Simulation summary

| Crystal | System | Theory | Remark | ΔE$_{B}$(Zn 2p3/2) relative to the substrate line [eV] |
|---|---|---|---|---|
| bare wurtzite ZnO(10-10) surface | surface Zn atom (bonded to H and 3 O; 0.3 Å above the adsorbate-free surface's top heavy atom) beside reacted GeH4 (split into GeH3 (on O) and H (on Zn)), areal coverage of 0.75 per square nanometer | PBEsol ΔSCF on r2SCAN+rVV10 geometries | its lab check passed, but had no case like this; other products may be lower | 0.42 |